Computed values

Compound	Symmetry	Case	Functional	Remark	Result
Zr-Ir-In compound Zr2Ir3In2	#166	neutral V(Ir) (11-fold site), supercell of 28 atoms	r2SCAN+D3(BJ)-ATM	-	density of states within about 0.4 eV of the Fermi level 0.348 states/eV per atom
copper mercury indium telluride CuHgInTe3	#8	neutral Cu(i), supercell size: 36 atoms, reference: pure elements	rev-vdW-DF2	doubtful: it includes the strain energy of another functional's geometry	defect formation energy 1.2 eV
ZnSr2NAs (010)	#11	film thickness 6.0 Å	HSE	-	ionization energy 3.8 eV
InBi3Sb2Te9	-	freestanding sheet	HSE	-	calculated widest gap near the Fermi level 1.007 eV; calculated gap between filled and empty levels 1.007 eV
C3NH5Br	-	I(Br) in a sheet, 16.7% I substitution	HSE	doubtful: the cell isn't fully relaxed	electron affinity 2.6 eV
cobalt aluminum silicide Co2AlSi	#123	(110) facet, film thickness 7.6 Å	GGA-PBEsol	-	surface energy 2.1 J/m2
VTe2 (vanadium ditelluride)	#160	freestanding sheet, number of layers: 2	r2SCAN+D3(BJ)	doubtful	ionization energy 5.2 eV
ordered CdS0.6Se0.4 (010)	#44	film thickness 10.5 Å	HISS	-	calculated band gap 2.7 eV
chromium nitride Cr4N	#43	-	r²SCAN	-	lattice constant a 8.542 Å; lattice constant b 9.315 Å; lattice constant c 5.196 Å; density 7.134 g/cm³; mean distance to the nearest neighbour 1.902 Å; shortest distance between two atoms 1.898 Å
titanium tin oxide TiSn3O8	#71	-	r²SCAN	-	mean electron mass 1.22 m_e
Ca-Mg-Cu compound CaMg5Cu2	#71	-	GGA-PBEsol	-	energy of formation 0.0 eV/atom
nickel gallium telluride Ni3GaTe2	#194	freestanding sheet, number of layers: 2	r2SCAN+rVV10	-	work function 4.4 eV